DFT results

We ran HISS on an O vacancy with added S near the interface of amorphous SiO2 on amorphous InGaZnO4 (3.3 Å into the amorphous InGaZnO4 from interface 1) (remark: one site in one model; includes a wider rearrangement of the stack; a lower structure may be missing; the passivant doesn't stay bonded at the defect; an unsure charge correction; not checked against measurements) and found that its passivation reaction energy (negative if exothermic) exchanging atoms with orthorhombic S8 (Fermi level at mid-gap of amorphous InGaZnO4) is -5.10 eV and its passivation reaction energy (negative if exothermic) from H2S, releasing H2 (Fermi level at mid-gap of amorphous InGaZnO4) is -4.61 eV.